Simulation summary

According to GGA-PBEsol, Al2 Ni9 Si1 (P4/mmm) (at 3 GPa) has an average volume per atom of 10.6 Å^3/atom.
According to HSE, In3Al2N4As (Imm2) (-0.8% biaxial strain in the (001) plane) has a calculated VBM–CBM gap of 0.00 eV.
At the r²SCAN+rVV10 level, Cu1 Ni1 Y1 (Pmma) (+2% biaxial strain in the (100) plane) shows an average volume per atom of 17.7 Å^3/atom.
At the SevenNet-l3i5 (machine-learned potential) level, NbCoSi (F-43m) shows an average volume per atom of 15.1 Å^3/atom.